Computed values

formula & symmetry & case & theory & result \\
\hline
(211) InNiMg surface & F-43m & spin polarisation off & r²SCAN & specific surface energy 1.1 J m-2 \\
AlScNiO$_4$ & P4$_1$22 & - & r2SCAN+U & formation enthalpy -2.9 eV atom⁻¹ \\